PET-OMat-S (machine-learned potential) run on ordered Sn₀.₅Si₁.₅C₃ [Cm], at 10 GPa finished: volume per atom = 10.0 Å^3/atom
PET-MAD-S 1.6 (machine-learned potential) run on Sr3SSe2 [P-3m1] finished: volume per atom = 29.7 Å^3/atom
r2SCAN+rVV10 run on V2Mn [I4/mmm], -1% biaxial strain in the (110) plane finished: volume per atom = 11.9 Å^3/atom
hybrid DFT (HSE06) run on Mg₄NiRh [P2/m] finished: volume per atom = 16.9 Å^3/atom
DFT (r2SCAN) run on InAl₂N₃ [Imm2] finished: volume per atom = 11.9 Å^3/atom
r2SCAN+rVV10 run on PtCuAl₂ [I4̄m2] finished: volume per atom = 13.6 Å^3/atom
PET-MAD-S 1.6 (machine-learned potential) run on Ga2Te5 [I4/m], -2.4% biaxial strain in the (001) plane finished: volume per atom = 31.2 Å^3/atom
DFT-PBEsol run on Ta₃Ir₅ [Amm2], at 6 GPa finished: volume per atom = 14.9 Å^3/atom
DFT-PBEsol run on K₂AcLuSe₄ [P2/m] finished: volume per atom = 30.3 Å^3/atom
MACE-MPA-0 (machine-learned potential) run on GeSi₂ [P3̄m1], -0.5% biaxial strain in the (0001) plane finished: volume per atom = 21.1 Å^3/atom
DFT (LDA) run on Ta₂AuZn [P4/mmm] finished: volume per atom = 15.6 Å^3/atom
DFT (r2SCAN) run on CsAcTeSe [R3m] finished: volume per atom = 42.8 Å^3/atom